r²SCAN+rVV10 gives a Mg(10-10) [P6_3/mmc]/Ti2O(01-11) [P-3m1] stack a separation work of 1.89 J m⁻², a minimum interfacial distance of 2.25 angstrom and a ΔΦ (film relative to the substrate) of 0.107 eV. r²SCAN+rVV10 predicts that a PaIr3(100) [Pm-3m]/TiN(100) [Fm-3m] stack has a separation work of 3.97 J m⁻², a minimum interfacial distance of 2.07 angstrom and a ΔΦ (film relative to the substrate) of 2.39 eV. r²SCAN+rVV10 gives P-1 HfZrO4(001) [baddeleyite (001)] on R-3m Bi2Te2S(0001) a separation work of 0.328 J m⁻², a minimum interfacial distance of 3.05 angstrom and an interface dipole of 0.345 eV. r²SCAN+rVV10 gives a PbZrO3(001) [Pbam]/Ga2O3(100) [C2/m] stack a separation work of 1.74 J m⁻², a minimum interfacial distance of 1.94 angstrom and an interface dipole of -1.13 eV. r²SCAN+rVV10 gives a HoTl(110) [Pm-3m]/NbN(100) [Fm-3m] stack a separation work of 2.09 J m⁻², a minimum interfacial distance of 2.33 angstrom and a ΔΦ (film relative to the substrate) of 0.798 eV. r²SCAN+rVV10 predicts that an AlInP2(001) [P-4m2] [zincblende (100)]/PrOBr(001) [P4/nmm] stack has a separation work of 0.447 J m⁻², a minimum interfacial distance of 3.03 angstrom and an interface dipole of 0.186 eV. r²SCAN+rVV10 gives a GaSb(110) [F-43m]/AgAlTe2(110) [I-42d] stack a separation work of 1.02 J m⁻², a minimum interfacial distance of 2.65 angstrom and an interface dipole of -0.0555 eV. r²SCAN+rVV10 predicts that a Na(100) [Im-3m]/NbGa3(001) [I4/mmm] stack has a separation work of 1.08 J m⁻², a minimum interfacial distance of 2.88 angstrom and a ΔΦ (film relative to the substrate) of -1.96 eV. r²SCAN+rVV10 predicts that a Li(110) [Im-3m]/Zr5Si3(10-10) [P6_3/mcm] stack has a separation work of 1.90 J m⁻², a minimum interfacial distance of 2.55 angstrom and a ΔΦ (film relative to the substrate) of -1.09 eV. r²SCAN+rVV10 predicts that a PaOBr3(001) [C2/m]/InP(110) [F-43m] stack has a separation work of 0.156 J m⁻², a minimum interfacial distance of 3.05 angstrom and an interface dipole of 0.265 eV. r²SCAN+rVV10 predicts that a Mo3Te4(11-20) [R-3]/TiAl3(101) [I4/mmm] stack has a separation work of 1.87 J m⁻², a minimum interfacial distance of 2.55 angstrom and a ΔΦ (film relative to the substrate) of 0.691 eV. r²SCAN+rVV10 gives Fd-3m LaRh2(100) on R3m BaTiO3(11-20) (remark: this method failed a lab check: work of separation) a separation work of 1.34 J m⁻². r²SCAN+rVV10 gives I4/mmm Na4OI2(001) on P42/mnm SnO2(110) a separation work of 0.511 J m⁻², a minimum interfacial distance of 2.33 angstrom and an interface dipole of -1.62 eV. r²SCAN+rVV10 predicts that the TiN(001)/Sc2O3(110) interface (remark: this method failed a lab check: a work of adhesion's change between two substrates) has an ideal work of separation (W_sep) of 1.60 J m⁻², a metal–substrate work of adhesion Wa (not exceeding 2σ_metal) of 1.60 J m⁻² and a wetting angle of 95.7 °. r²SCAN+rVV10 predicts that an AgInO2(01-12) [R-3m]/GeO2(100) [P4_2/mnm] stack has a separation work of 0.815 J m⁻², a minimum interfacial distance of 1.84 angstrom and an interface dipole of -1.56 eV. r²SCAN+rVV10 gives a Li(110) [Im-3m]/MgB2(10-11) [P6/mmm] stack a separation work of 1.83 J m⁻², a minimum interfacial distance of 2.22 angstrom and a ΔΦ (film relative to the substrate) of -0.376 eV.